Computed values

## In1 K1 S1(001) slab (#63), 12.0-Å-thick slab
r²SCAN results
mean distance to the nearest neighbour: 2.776 Å
distance between the film's outermost nuclei: 9.387 Å
shortest distance between two atoms: 2.598 Å

## Al2 Ca1 Rh2(100) slab (#129), 8.5-Å-thick slab
r²SCAN results
mean distance to the nearest neighbour: 2.536 Å
distance between the film's outermost nuclei: 6.465 Å
shortest distance between two atoms: 2.383 Å